Compound & Space group & Method & Result \\
\hline
TiReB & Cmcm & PBE & bulk modulus B 274 GPa \\
AuCuGd & Pnma, no. 62 & r2SCAN & volume 20 Å³/atom \\
Nb2LaKO7 & Amm2, no. 38 & HSE06 & theoretical E_g^dir 3.30 eV \\
In2TeS2 & Cmc21, no. 36 & r²SCAN+rVV10 & E_f -0.6 eV atom⁻¹ \\